{"formula": "siloxane-terminated α-quartz SiO₂(0001)", "case": "band of the umbrella of CH3 bonded to Si (3 modes per cell) at the reacting site after the step SiMe3(NMe2) → SiMe3* + NMe2*, cell covering 1.4 square nanometres", "xc": "PBEsol", "remark": "not checked against measurements; the product may have lower forms", "IR band intensity per simulation cell (electric field along the surface normal) [km/mol]": 19}
{"formula": "Si(100)-(2×1), with one NH2 and one H on each dimer, and every NH2 on the same side of the row", "case": "band of the rock of CH3 bonded to Si (the highest in wavenumber of 3 such; 3 modes per cell) at the reacting site after the step N-H* + SiMe3(NMe2) → N-SiMe3* + HNMe2, 1.2 nm² cell", "xc": "PBEsol", "remark": "not checked against measurements; the product may have lower forms; rough, from few k-points", "IR intensity per cell summed over both in-plane directions [km/mol]": 340}
{"formula": "OH-terminated α-Al₂O₃(0001) with 15.3 bridging OH nm⁻²", "case": "band of the O-H stretch of OH bonded to two Al (one mode per cell) at the reacting site after the step O-H* + O-Hf(OH)3* → (O)2Hf(OH)2* + H2O (earlier: HfCl4 binds at O-H and loses Cl as HCl, then H2O replaces the grafted group's Cl with OH, releasing HCl (three times)), cell covering 1.4 square nanometres", "xc": "PBEsol", "remark": "not checked against measurements; the product may have lower forms", "IR band intensity per simulation cell (electric field along the surface normal) [km/mol]": 7.2}
{"formula": "NH₂/NH-terminated β-Si₃N₄(0001) (6.0 NH₂ nm⁻², 6.0 NH nm⁻²)", "case": "band of the N-H stretch of weakly hydrogen-bonded NH bonded to two Si (2 modes per cell) at the reacting site before the step N-H* + SiCl4 → N-SiCl3* + HCl, cell covering 1.5 square nanometres", "xc": "rev-vdW-DF2", "remark": "not checked against measurements", "IR band intensity per simulation cell (electric field along the surface normal) [km/mol]": 25}